Computed values

| crystal | system | method | frozen-host frequency of the lowest-lying of the three vibrational modes of the boron atom [1/cm] | median of the three boron vibration frequencies in the rigid-lattice approximation [1/cm] | B vibrational frequency (highest of three modes, frozen lattice) [1/cm] |
|---|---|---|---|---|---|
| B absorbed interstitially just beneath the Ti5Si3(0001) surface with Si/Ti termination | energetically most favourable site 2.15–4.3 Å into the slab, at 2.1 B atoms per square nanometre | rev-vdW-DF2 | 544 | 549 | 551 |